DFT results

[r2SCAN] La2 Mg1 O4 (space group I4/mmm, tetragonal): mean electron mass = 0.56 electron masses
[BLYP] CuGaSeS (space group I212121), 3 + 3 superlattice: mean electron mass = 0.06 electron masses
[AM05] Cd2 Se1 Te1 (space group P-4m2, tetragonal): mean electron mass = 0.05 electron masses
[PBEsol] CeHfO4 (space group P4/mmm), 1 + 1 superlattice (remark: doubtful): mean electron mass = 3.40 electron masses